DFT results

MoAl5 (P6322)
functional: rSCAN
average DOS within approximately ±0.4 eV of the Fermi level: 0.182 states/eV per atom